crystal & space group & case & functional & result \\
\hline
(100)-oriented In4S5Se surface & C2, No. 5 & 9.7 Å film & vdW-DF-cx & ionisation energy 5.95 eV \\
LiH & Fm-3m, No. 225 & neutral H vacancy, 54-atom cell, Li-rich & DFT-PBE & formation energy 0.54 eV \\
W2SeS3 & Cm, No. 8 & - & GFN1-xTB (tight binding) & cell volume per atom 17.3 Å3/atom \\
(110)-oriented B2 TiRu surface & - & 6.5 Å film & DFT-r2SCAN & density of states within about 0.2 eV of the Fermi energy 0.662 states/eV per atom \\